r²SCAN+U predicts that BaFeNa2O8V2 in P-3m1 has a density of 4.06 g/cm³ and an energy above competing phases of -14 meV/atom. r²SCAN+rVV10 gives AgBa2Bi in Fm-3m a density of 6.74 g/cm³, an energy above competing phases of 48 meV/atom and a cohesive energy of 3.32 eV/atom. r²SCAN+D4 gives PCl3 in Pnma a density of 2.00 g/cm³ and an energy above competing phases of -97 meV/atom. r2SCAN meta-GGA gives RbSbTe2 in R-3m a density of 5.09 g/cm³, an energy above competing phases of 13 meV/atom and a cohesive energy of 2.57 eV/atom. r2SCAN meta-GGA predicts that InIr2Y2 in Cmmm has a density of 10.00 g/cm³, a cohesive energy of 5.75 eV/atom and a states at Fermi level of 0.59 per eV per atom. r2SCAN meta-GGA gives A15 SiW3 a density of 16.22 g/cm³, an energy above competing phases of 62 meV/atom, a cohesive energy of 7.20 eV/atom and a states at Fermi level of 0.38 per eV per atom. When it is measured, the density is 16.2 g/cm³ (X-ray). DFT (PBEsol) predicts that KLiN6 in I4/mcm has a density of 1.77 g/cm³. DFT (PBE) predicts that CsPZn in P63/mmc has a density of 4.37 g/cm³, an energy above competing phases of -58 meV/atom and a cohesive energy of 2.18 eV/atom. r2SCAN meta-GGA predicts that C6LaY2 in C2/m has a density of 4.80 g/cm³, an energy above competing phases of 40 meV/atom, a cohesive energy of 6.77 eV/atom and a states at Fermi level of 0.28 per eV per atom. r2SCAN meta-GGA gives Ra2LuTaO6 in Fm-3m a density of 9.88 g/cm³, an energy above competing phases of -96 meV/atom and a cohesive energy of 6.64 eV/atom. optB86b-vdW predicts that AuI4K in P21/c has a density of 5.30 g/cm³ and an energy above competing phases of 8 meV/atom. r²SCAN+rVV10 predicts that GeHfTe4 in Cmc21 has a density of 7.11 g/cm³, an energy above competing phases of -14 meV/atom and a cohesive energy of 3.99 eV/atom. Experiment gives GeHfTe4 (Cmc21) a density of 7.35 g/cm³ (orthorhombic, 113 K, X-ray density). r²SCAN+rVV10 predicts that Au3Bi2Na2Rb in R-3m has a density of 8.62 g/cm³ and a cohesive energy of 2.81 eV/atom. r2SCAN meta-GGA predicts that BF6Rb3 in P-421m has a density of 3.32 g/cm³, an energy above competing phases of 195 meV/atom and a cohesive energy of 4.28 eV/atom. r²SCAN+rVV10 gives AsCs6Sb in R-3m a density of 4.67 g/cm³, an energy above competing phases of 6 meV/atom and a cohesive energy of 1.83 eV/atom. DFT (PBE) gives EuPtAu in Pnma a density of 13.56 g/cm³, an energy above competing phases of 108 meV/atom, a cohesive energy of 4.28 eV/atom and a states at Fermi level of 1.59 per eV per atom. r2SCAN meta-GGA predicts that HgLu2O6Ti in R3 has a density of 8.65 g/cm³ and a cohesive energy of 6.04 eV/atom. r²SCAN+rVV10 predicts that Sm5Mg4N7S4 in P4/mmm has a density of 5.29 g/cm³ and an energy above competing phases of 57 meV/atom. DFT (PBE) gives CaFe2P2 in I4/mmm a density of 4.88 g/cm³, an energy above competing phases of -101 meV/atom, a cohesive energy of 4.60 eV/atom and a states at Fermi level of 0.38 per eV per atom. r2SCAN meta-GGA gives Fe4HfY in F-43m a density of 8.77 g/cm³, an energy above competing phases of 55 meV/atom, a cohesive energy of 4.94 eV/atom and a states at Fermi level of 0.31 per eV per atom. DFT (PBE) predicts that NaS4TaTl2 in I-42m has a density of 5.51 g/cm³ and a cohesive energy of 4.02 eV/atom. r2SCAN meta-GGA gives F2GaHO in Cc a density of 4.50 g/cm³ and a cohesive energy of 4.19 eV/atom. r2SCAN meta-GGA gives BH4Li in P31c a density of 0.74 g/cm³ and a cohesive energy of 3.20 eV/atom. As measured, BH4Li (Pnma) has a density of 0.666 g/cm³. DFT (PBE) predicts that FeCo2B in Pnma has a density of 8.02 g/cm³, an energy above competing phases of 17 meV/atom, a cohesive energy of 5.52 eV/atom and a states at Fermi level of 1.02 per eV per atom.